Simulation summary

LAK with a full core hole on r2SCAN geometries run on amorphous 2:1:3 indium-gallium-zinc oxide, O atom (neighbours Ga at 1.81 Å (which has 4 O), Zn at 2.03 Å (4 O), In at 2.07 Å (5 O)), defect-free, melt-quenched sample 7, broadened by 1 eV, energy scale aligned to the experimental peak of ZnO (remark: such values missed their lab check; a learned potential made the glass) finished: oxygen K-edge XAS onset (0.25 Mb cross-section threshold) = 531.70 eV, O K-edge XAS centroid (528–548 eV) = 538.70 eV, location of the 1st of 3 maxima in the O K-edge absorption cross-section = 533.2 eV, energy position of oxygen K-edge XANES peak 2 of 3 = 537.1 eV, O K-edge photoabsorption peak location (no. 3 of 3) = 540.1 eV
r2SCAN+rVV10//rev-vdW-DF2 run on the reaction Ni(CH2CHCH2)(Cp)* → Ni(CH2CHCH2)* + (Cp)* on Ni/Si-terminated NiSi(111) precovered with 2.6 Si per nm², 1.16 nm² cell (remark: the same calculation in rev-vdW-DF2 missed its lab check on clean surfaces' barriers; DFT didn't follow the whole path) finished: intrinsic activation energy of the surface step, from the adsorbed reactant = 1.10 eV
rev-vdW-DF2 run on Rh(CO)₄ adsorbed on CO-precovered Rh(111) with 6.0 CO per nm², A = 1.01 nm² (remark: a ligand is bound by another atom than usual; the layer rearranges into a higher form than its reference, and a lower one may exist) finished: shortest Rh-Rh bond length at the adsorbate/surface interface = 2.73 Å, d_min(C–Rh), adsorbate C to surface Rh = 1.99 Å, d(Rh–O) in the adsorbate = 2.29 Å, largest C-O bond length inside the adsorbate = 1.22 Å, largest Rh-C bond length inside the adsorbate = 2.05 Å
r2SCAN on r2SCAN+rVV10 geometries run on amorphous Si₃N₄ terminated with 4.3 F and 4.3 NH per nm², surface N atom (bonded to H and Si, and to W of the adsorbate; level with the adsorbate-free surface's top heavy atom) beside reacted WF6 (split into F5W (on N) and F (on Si)), coverage 0.86 × 10¹⁴ cm⁻² (remark: one small patch, and a learned potential made the glass; the surface is metastable, as it has a lower form; other products may be lower) finished: ground-state q_Bader(N) = -1.57 e, Bader charge of N with the core hole (hole charge included) = -1.37 e
TASK on r2SCAN geometries run on heavily doped Si (Fd-3m) with Se substituting for 0.781% of the host atoms (3.9×10²⁰ cm⁻³), neutral dopants in a periodic supercell, undoped r2SCAN lattice parameters, without SOC (remark: not checked against measurements; its carriers are neither clearly free nor bound) finished: ΔEV on doping (host-core aligned) = -0.047 eV, spectral weight retained by the valence band edge = 98 %, percentage contribution of selenium to the valence band maximum (VBM) = 0.8 %
HSE06 (partly with r2SCAN force constants) + T-matrix and Boltzmann transport run on rutile SnO₂, point defect Cu_Sn, charge state -1, 2 unpaired electrons, free-carrier scattering neglected, defect concentration 1 × 10²⁰ cm⁻³, directionally averaged (remark: the same calculation in r2SCAN missed its lab check on dopants that give free carriers; leaves out scattering by the defect's spin or reorientation) finished: κL (300 K, defect mass perturbation only) = 44.0 W/m-K
RPBE on r2SCAN geometries run on Ta in Im-3m, point defect Rh_Ta (remark: not checked against measurements) finished: E_sol(Rh) vs. bulk Rh = -1.31 eV
r²SCAN run on amorphous 1:2:1 indium-gallium-zinc oxide, Ga atom (bonded to 4 O; 3.33 Å from the defect) at an O vacancy (charge +2; the missing O was bonded to 2 In, 1 Ga and 1 Zn; nearest metals Ga at 2.1 Å, In at 2.3 Å, Zn at 2.6 Å, In at 3.1 Å and Zn at 3.3 Å) (remark: not checked against measurements; a learned potential made the glass; without the cell's charged background, about 0.2 eV higher per unit of positive charge; with the core hole its sign may differ) finished: Ga 1s binding energy shift in the initial-state approximation, relative to the Ga mean in the pristine film = 0.32 eV, initial-state ΔBE(Ga 1s) vs. the same atom without the defect = 0.04 eV
G0W0@ωB97X-D3(BJ)//ωB97X-D3(BJ) run on gaseous InMeF2, name: difluoro(methyl)indium (remark: not checked against measurements) finished: ionisation energy of occupied level 2, counted from the highest, degenerate levels grouped = 13.3 eV, ionisation energy of occupied level 3, counted from the highest, degenerate levels grouped = 13.7 eV, ionisation energy of occupied level 4, counted from the highest, degenerate levels grouped = 15.3 eV, ionisation energy of occupied level 5, counted from the highest, degenerate levels grouped = 15.5 eV, ionisation energy of occupied level 6, counted from the highest, degenerate levels grouped = 23.1 eV, ionisation energy of occupied level 7, counted from the highest, degenerate levels grouped = 25.6 eV
GGA-PBEsol run on a-InGaZnO₄ surface at a coverage of 6.9 OH/nm², band of the rock of SiH3 bonded to O (mixed with the skeletal bend at SiH3 bonded to O; 2 modes per cell) at the reacting site before the step O-SiH3* + H2O → O-SiH2(OH)* + H2 (earlier: SiH3(NiPr2) binds at O-H and loses NiPr2 as HNiPr2), simulation cell of 1.2 nm² (remark: not checked against measurements; one small patch, and a learned potential made the glass; rough, from few k-points) finished: absolute IR intensity A per cell (E ∥ surface, both directions summed) = 68 km/mol
r2SCAN+rVV10 run on wurtzite Ga₀.₆₇Sc₀.₃₃N(0001) thin-film capacitor with its top and bottom Cu(111) electrodes shorted together, thickness 8 cation layers, zigzag-chain ordering of the minority cation, fcc-Cu strained to the film's in-plane lattice, single domain, abrupt interfaces, P pointing from the first layer to the last (remark: not checked against measurements) finished: layer-averaged cation Bader charge (cation layer 1) = 1.67 e, layer-averaged cation Bader charge (cation layer 2) = 1.69 e, layer-averaged cation Bader charge (cation layer 3) = 1.70 e, layer-averaged cation Bader charge (cation layer 4) = 1.70 e, layer-averaged cation Bader charge (cation layer 5) = 1.70 e, layer-averaged cation Bader charge (cation layer 6) = 1.69 e
BEEF-vdW on rescaled rev-vdW-DF2 geometries run on S out-diffusion at Si-terminated ZrSi₂(021), axes c < a < b, 1.6 S atoms/nm², from its most stable site 2.58 to 5.16 Å deep to that up to 2.58 Å deep (remark: not checked against measurements; metastable, as a structure with a displaced host atom lies over 1 eV lower; a lower route may have been missed; the saddle leads to a state with a displaced host atom; not the effective barrier, as the route passes a lower minimum that would trap the atom) finished: transition-state energy relative to the initial state, excluding zero-point energy = 0.10 eV
RPBE//rev-vdW-DF2 run on C2 on the Al/Co-terminated (110) surface of CoAl at an initial AlCl coverage of 6.6 nm⁻², A = 0.91 nm² (remark: the same calculation in rev-vdW-DF2 missed its lab check on clean surfaces) finished: formation energy (reference species: CH₄(g), H₂(g)) = 4.42 eV
HSE run on monoclinic ZrO2 in P21/c, Ca on Zr's site next to N on O's site, charge +2, spin 1/2, on the O site with 3 Zr at a mean 2.09 Å, about C1 symmetry, nucleus: O with 4 Zr at 2.11 to 2.29 Å, 2.56 Å from the atom with the most spin finished: integrated p spin density inside the atomic PAW sphere = 0.012 electrons
r²SCAN run on extra La atom in porous OSG (SiCOH) with CH3:Si = 2:3, averaged over the lowest-energy site in each cell (remark: not checked against measurements; the glass is a bond-switching model) finished: E(2+/+) - E_VBM = 1.59 eV, E(+/0) - E_VBM = 4.82 eV
HSE run on rhombohedral YOF in R-3m, point defect Fe_Y, each chemical potential set to the energy per atom of the pure element (remark: a hybrid suits this metal reservoir poorly; not checked against measurements) finished: midgap formation energy = 6.07 eV, ground-state defect charge for EF − EV = Eg/2 = 0.00 e, defect formation energy ΔHD,q (q = +3, EF = EV) = 4.54 eV, defect formation energy ΔHD,q (q = +2, EF = EV) = 4.67 eV, defect formation energy ΔHD,q (q = +1, EF = EV) = 5.33 eV, defect formation energy ΔHD,q (q = 0, EF = EV) = 6.07 eV
ωB97M-V//r2SCAN+rVV10 run on trisilylamine adsorbed on GaN(0001), with OH on three in four of the top Ga atoms and H2O on the rest, not dissociated, surface concentration 0.95E14 cm-2 (remark: not checked against measurements; the slab has an unscreened polarization field; the surface is metastable, as it has a lower form) finished: Ead (negative values indicate attraction to the surface) = -0.54 eV
ωB97M-V//ωB97X-D3(BJ) run on reaction ScCl₃(g) + Si₂Cl₆(g) → Sc(SiCl₃)Cl₂(g) + SiCl₄(g) finished: Eckart κ(T) for the highest transition state at T = 100 °C = 1, Eckart κ(T) for the highest transition state at T = 200 °C = 1, Eckart κ(T) for the highest transition state at T = 300 °C = 1, Eckart κ(T) for the highest transition state at T = 400 °C = 1
G0W0@ωB97X-D3(BJ)//ωB97X-D3(BJ) run on gaseous SiH2(NEt2)2, name: bis(diethylamino)silane (BDEAS) finished: ionisation energy of occupied level 1, counted from the highest, degenerate levels grouped = 8.1 eV, ionisation energy of occupied level 2, counted from the highest, degenerate levels grouped = 8.6 eV, ionisation energy of occupied level 3, counted from the highest, degenerate levels grouped = 11.6 eV, ionisation energy of occupied level 4, counted from the highest, degenerate levels grouped = 11.7 eV, ionisation energy of occupied level 5, counted from the highest, degenerate levels grouped = 12.3 eV, ionisation energy of occupied level 6, counted from the highest, degenerate levels grouped = 12.8 eV
ωB97M-V//ωB97X-D3(BJ) run on metathesis reaction MoI₄ + BCl₃ → MoClI₃ + BCl₂I in the gas phase (remark: not checked against measurements) finished: enthalpy of the transition state at 298 K relative to the separated reactants for step 2 of 2 on the triplet pathway = 34.1 kJ/mol
rev-vdW-DF2 run on bare Cu(111), band of the symmetric Mo-Cl stretch of Cl bonded to Cu and Mo (one mode per cell) at the reacting site after the step MoO2Cl2 → MoOCl2* + O*, 0.9 nm² cell (remark: not checked against measurements; the product may have lower forms) finished: IR intensity per cell with the field normal to the surface = 5.6 km/mol
RPBE on r2SCAN geometries run on (100) face of TiN with no adsorbed species, one impact of a neutral 15 eV Ar atom, incident along the normal, aimed at a point 0.1 Å from the highest Ti atom, on a line that passes 0.10 Å from Ti 0.2 Å below the top and 0.10 Å from N 2.2 Å below the top, slab at 0 K, at the moment of the greatest force on the projectile (remark: not checked against measurements; one trajectory, not a mean) finished: potential energy with respect to the substrate at rest and the projectile at infinite separation = 10.43 eV
collision-limit rate theory on CCSD(T)//ωB97X-D3(BJ) run on gas-phase reaction AlF₃ + CH₃CH₂OH → Al(CH₃CH₂O)F₂ + HF (remark: the same calculation in ωB97M-V missed its lab check on rates; no saddle was found, and the real rate may be far lower; the pair may be trapped as a complex) finished: log10 k∞ at 100 °C (upper limit, k∞ in cm³ molecule⁻¹ s⁻¹) = -15.4, log10 k∞ at 200 °C (upper limit, k∞ in cm³ molecule⁻¹ s⁻¹) = -14.2, log10 k∞ at 300 °C (upper limit, k∞ in cm³ molecule⁻¹ s⁻¹) = -13.4, log10 k∞ at 400 °C (upper limit, k∞ in cm³ molecule⁻¹ s⁻¹) = -12.8
RPBE at r2SCAN's lattice run on bixbyite Y₂O₃, Si_Y-Hᵢ associate, q = 0, point group C3 (remark: the structure may be metastable in r2SCAN) finished: d(Si–H) at the defect = 1.457 Å